Simulation summary

an O vacancy holding two H in amorphous InGaZnO₄ (sample of 16 electron-trapping sites, Fermi energy at the conduction band edge) was studied in hybrid DFT (HSE06) (remark: a learned potential made the glass; not checked against measurements), where its fraction of sites where charge state +2 has the lowest formation energy equals 100 %.
an O vacancy in amorphous In-Zn oxide (In:Zn = 2:1) (23 sampled sites that can trap electrons, Fermi level at the conduction band minimum) was studied in hybrid DFT (HSE06) (remark: a learned potential made the glass; not checked against measurements), where its fraction of sites where charge state +2 has the lowest formation energy equals 96 % and its fraction of sites where charge state 0 has the lowest formation energy equals 4 %.